| crystal | system | functional | remark | harmonic freq. (intensity-weighted avg.) [cm^-1] | Morse-corrected vibrational frequency [cm^-1] | harmonic freq. (deuterated, H → D) [cm^-1] |
|---|---|---|---|---|---|---|
| OH-terminated α-cristobalite SiO2(101) with 4.9 single Si-OH groups per nm² | band of the symmetric C-H stretch of CH3 bonded to Si (3 modes per cell) at the reacting site after the step O-H* + SiMe3(NMe2) → O-SiMe3* + HNMe2, cell area 1.6 nm² | r²SCAN+rVV10 | such values missed their lab check in r2SCAN+rVV10; the product may have lower forms | 3002 | 2875 | 2156 |